r²SCAN+rVV10 run on Cl2 adsorbed on bare Cu(100), coverage 0.99 per nm², reacted: split into 2 × Cl (on Cu), 1 Cl-Cl bond opened finished: d_min(Cl_ads-Cu_surf) = 2.44 angstrom